DFT results

PBEsol (partly with r²SCAN force constants) + T-matrix and Boltzmann transport predicts that Gd on C's site in 4H-SiC in P63mc (4H polytype, quasi-cubic (k) C site, charge +2, 1 unpaired electron, Gd relaxed off the site, no free-carrier scattering, 1e20 defects/cm³, averaged over directions) (remark: the same calculation in r2SCAN missed its lab check on dopants that give free carriers; the defect's scattering is probably a little low; leaves out scattering by the defect's spin or reorientation; may not be converged in the phonon mesh; from a small supercell, whose images affect the defect strongly; rough, as its distortion may be an artifact of one k-point) has a lattice thermal conductivity κL at 200 K of 100 W/(m·K), a lattice thermal conductivity κL at 400 K of 65.3 W/(m·K) and a lattice thermal conductivity κL at 600 K of 52.1 W/(m·K). PBEsol (partly with r²SCAN force constants) + T-matrix and Boltzmann transport predicts that Br on O's site in ZnInGaO4 in R3m (ordered model, (1 Ga + 3 Zn)-coordinated O site, charge +1, no free-carrier scattering, 1e20 defects/cm³, averaged over directions) (remark: the same calculation in r2SCAN missed its lab check on dopants that give free carriers; the defect's scattering is probably a little low; the real, disordered material conducts heat much less well) has a lattice thermal conductivity κL at 200 K of 27.9 W/(m·K), a lattice thermal conductivity κL at 400 K of 12.9 W/(m·K) and a lattice thermal conductivity κL at 600 K of 8.60 W/(m·K). HSE06 (partly with r²SCAN force constants) + T-matrix and Boltzmann transport gives the Na_Ge defect in Ge-I (defect charge -3, off-center Na resembling an interstitial next to a vacancy, scattering by free carriers excluded, 1e20 defects per cm³) (remark: the same calculation in r2SCAN missed its lab check on dopants that give free carriers; from a small supercell, whose images affect the defect strongly; rough, as an atom is too loosely held to be harmonic) a lattice thermal conductivity κL at 200 K of 34.3 W/(m·K), a lattice thermal conductivity κL at 400 K of 21.6 W/(m·K) and a lattice thermal conductivity κL at 600 K of 16.3 W/(m·K). r²SCAN + T-matrix and Boltzmann transport predicts that the Ta_i defect in wurtzite GaN in P63mc, #186 (direction-averaged, q = +3, n_def = 1e20 cm⁻³, carrier-phonon scattering not included) (remark: this method missed its lab check on dopants that give free carriers; the defect's scattering is probably a little low) has a lattice thermal conductivity κL at 200 K of 60.1 W/(m·K), a lattice thermal conductivity κL at 400 K of 41.5 W/(m·K) and a lattice thermal conductivity κL at 600 K of 33.9 W/(m·K). r²SCAN + T-matrix and Boltzmann transport predicts that the Si_i defect in bixbyite In2O3 in Ia-3, #206 (net charge +4 per defect, number density 1 x 10^20/cm^3, scattering by free charge carriers excluded) (remark: this method missed its lab check on dopants that give free carriers; the defect's scattering is probably a little low) has a lattice thermal conductivity κL at 200 K of 12.1 W/(m·K), a lattice thermal conductivity κL at 400 K of 6.83 W/(m·K) and a lattice thermal conductivity κL at 600 K of 5.01 W/(m·K). r²SCAN + T-matrix and Boltzmann transport predicts that S on N's site in β-Si3N4 in P63/m (2c (on the threefold axis) N site, charge -1, no free-carrier scattering, 1e20 defects/cm³, averaged over directions) (remark: this method missed its lab check on dopants that give free carriers; the defect's scattering is probably a little low; this method makes the pure crystal's conductivity far too high) has a lattice thermal conductivity κL at 200 K of 155 W/(m·K), a lattice thermal conductivity κL at 400 K of 78.7 W/(m·K) and a lattice thermal conductivity κL at 600 K of 54.6 W/(m·K). r²SCAN + T-matrix and Boltzmann transport gives Er substituting for Ge in zinc-blende GeSi (ordered structure, charge state +1, off-center Er, free-carrier scattering neglected, defect concentration 1 × 10²⁰ cm⁻³) (remark: this method missed its lab check on dopants that give free carriers; the real, disordered material conducts heat much less well; sensitive to a small gap between the defect's levels) a lattice thermal conductivity κL at 200 K of 37.4 W/(m·K), a lattice thermal conductivity κL at 400 K of 23.4 W/(m·K) and a lattice thermal conductivity κL at 600 K of 18.5 W/(m·K). r²SCAN + T-matrix and Boltzmann transport gives As on N's site in wurtzite InN in P63mc (neutral, 1e20 defects/cm³, averaged over directions) (remark: this method missed its lab check) a lattice thermal conductivity κL at 200 K of 79.4 W/(m·K), a lattice thermal conductivity κL at 400 K of 44.7 W/(m·K) and a lattice thermal conductivity κL at 600 K of 31.1 W/(m·K). PBEsol (partly with r²SCAN force constants) + T-matrix and Boltzmann transport predicts that the Cu_Ga defect in zinc-blende GaSb (net charge -2 per defect, number density 1 x 10^20/cm^3, scattering by free charge carriers excluded) (remark: the same calculation in r2SCAN missed its lab check on dopants that give free carriers; the defect's scattering is probably a little low; the host's gap nearly or wholly closes in this functional) has a lattice thermal conductivity κL at 200 K of 36.8 W/(m·K), a lattice thermal conductivity κL at 400 K of 17.7 W/(m·K) and a lattice thermal conductivity κL at 600 K of 10.9 W/(m·K). r²SCAN + T-matrix and Boltzmann transport gives the Mo_i defect in cubic BP (neutral, defect concentration 1 × 10²⁰ cm⁻³) (remark: this method missed its lab check; may not be converged in the phonon mesh; rough, as an atom is too loosely held to be harmonic) a lattice thermal conductivity κL at 200 K of 89.6 W/(m·K), a lattice thermal conductivity κL at 400 K of 62.7 W/(m·K) and a lattice thermal conductivity κL at 600 K of 51.6 W/(m·K). HSE06 (partly with r²SCAN force constants) + T-matrix and Boltzmann transport gives interstitial Al in BN in F-43m (charge +1, no free-carrier scattering, 1e20 defects/cm³) (remark: the same calculation in r2SCAN missed its lab check on dopants that give free carriers; the defect's scattering is probably a little low; from a small supercell, whose images affect the defect strongly) a lattice thermal conductivity κL at 200 K of 350 W/(m·K), a lattice thermal conductivity κL at 400 K of 216 W/(m·K) and a lattice thermal conductivity κL at 600 K of 197 W/(m·K). PBEsol (partly with r²SCAN force constants) + T-matrix and Boltzmann transport predicts that the Pd_Zn defect in wurtzite ZnO in P63mc, #186 (charge state +1, 3 unpaired electrons, free-carrier scattering neglected, defect concentration 1 × 10²⁰ cm⁻³, directionally averaged) (remark: the same calculation in r2SCAN missed its lab check on dopants that give free carriers; the defect's scattering is probably a little low; leaves out scattering by the defect's spin or reorientation) has a lattice thermal conductivity κL at 200 K of 44.7 W/(m·K), a lattice thermal conductivity κL at 400 K of 22.7 W/(m·K) and a lattice thermal conductivity κL at 600 K of 14.8 W/(m·K). r²SCAN + T-matrix and Boltzmann transport predicts that the Ba_In defect in zinc-blende InP in F-43m, #216 (net charge -1 per defect, number density 1 x 10^20/cm^3, scattering by free charge carriers excluded) (remark: this method missed its lab check on dopants that give free carriers; the defect's scattering is probably a little low; rough, as an atom is too loosely held to be harmonic; its structure depends on the supercell's size) has a lattice thermal conductivity κL at 200 K of 23.2 W/(m·K), a lattice thermal conductivity κL at 400 K of 14.9 W/(m·K) and a lattice thermal conductivity κL at 600 K of 11.0 W/(m·K). r²SCAN + T-matrix and Boltzmann transport gives the H_i defect in zinc-blende AlP in F-43m, #216 (net charge -1 per defect, number density 1 x 10^20/cm^3, scattering by free charge carriers excluded) (remark: this method missed its lab check on dopants that give free carriers; the defect's scattering is probably a little low) a lattice thermal conductivity κL at 200 K of 68.4 W/(m·K), a lattice thermal conductivity κL at 400 K of 38.5 W/(m·K) and a lattice thermal conductivity κL at 600 K of 27.2 W/(m·K). HSE06 (partly with r²SCAN force constants) + T-matrix and Boltzmann transport predicts that the As_O defect in baddeleyite-type HfO2 (3-fold O site, q = +5, relaxed to an off-site As_i–V_O-like geometry, no phonon–carrier scattering, defect density 1e20 cm⁻³, isotropic average) (remark: the same calculation in r2SCAN missed its lab check on dopants that give free carriers; the defect's scattering is probably a little low; the host's anharmonic force constants fit less well than usual) has a lattice thermal conductivity κL at 200 K of 11.5 W/(m·K), a lattice thermal conductivity κL at 400 K of 6.88 W/(m·K) and a lattice thermal conductivity κL at 600 K of 5.12 W/(m·K). HSE06 (partly with r²SCAN force constants) + T-matrix and Boltzmann transport gives the Co_C defect in C in Fd-3m, #227 (q = -2, S = 3/2, without phonon–carrier scattering, n_def = 1×10²⁰ cm⁻³) (remark: the same calculation in r2SCAN missed its lab check on dopants that give free carriers; leaves out scattering by the defect's spin or reorientation; from a small supercell, whose images affect the defect strongly) a lattice thermal conductivity κL at 200 K of 1100 W/(m·K), a lattice thermal conductivity κL at 400 K of 532 W/(m·K) and a lattice thermal conductivity κL at 600 K of 454 W/(m·K).